Calculated properties

crystal	system	theory	remark	result
a free-standing (0001) film of 7 cation layers cut from wurtzite (P63mc) AlN	bare	r2SCAN+rVV10	not checked against measurements; it may have no barrier to the lower form; only metastable	spacing between cation layers 1 and 2 (counted from the polarization's positive face) 2.495 Å; spacing between cation layers 2 and 3 (counted from the polarization's positive face) 2.450 Å; spacing between cation layers 3 and 4 (counted from the polarization's positive face) 2.448 Å; spacing between cation layers 4 and 5 (counted from the polarization's positive face) 2.448 Å; spacing between cation layers 5 and 6 (counted from the polarization's positive face) 2.453 Å; spacing between cation layers 6 and 7 (counted from the polarization's positive face) 2.447 Å
amorphous In-Ga oxide (In:Ga = 1:5)	O atom (bonded to 3 Ga at 1.87 to 1.98 Å) (the lower in coupling of 2 such), defect-free, quenched sample 1	r2SCAN with semicore states	such values missed their lab check; a learned potential made the glass	quadrupole coupling C_Q of ¹⁷O 6.35 MHz
bond scission in CH2C* to give CH2* and C* on the RhSi(011) slab terminated by Si atoms (structure type MnP, bulk cell with b < a < c)	-	optB88-vdW//rev-vdW-DF2	the same calculation in rev-vdW-DF2 missed its lab check	activation barrier from the adsorbed reactant 2.05 eV
GaN (wurtzite), Mg content 16.7% and Si content 16.7% of cation sites	(0001) thin film under +2% biaxial strain, one quasirandom Ga32Mg8Si8N48 supercell	r2SCAN+rVV10	not checked against measurements	longitudinal sound speed along c at open circuit 8.16 km/s